First-principles data

transition-state theory on rev-vdW-DF2//r2SCAN+rVV10 (no better than guessing on published processes) gives the initial uptake of tricarbonyl(trimethylenemethane)ruthenium after the inhibitor butylphosphonic acid (100 Pa; a layer with a one-molecule gap in each cell wherever it stays) on TiN(111) bearing a full monolayer of O on the next N sites, one third of them capped with H, vs. amorphous SiO2 at 4.1 OH/nm² (under 10 Pa of precursor) (remark: this method missed its lab check on sticking probabilities; first steps on ideal surfaces, not a film's selectivity; one patch of a glass that a learned potential made; the reference surface relaxed to a lower form; the slab has a lower form; this approach missed its lab check on selectivity; uptake on SiO2 may be too high; uptake on oxidised TiN is rough) an orders of magnitude in uptake-rate ratio, oxidized TiN over SiO2, at 150 °C of 3.1 and an orders of magnitude in uptake-rate ratio, oxidized TiN over SiO2, at 250 °C of 2.3.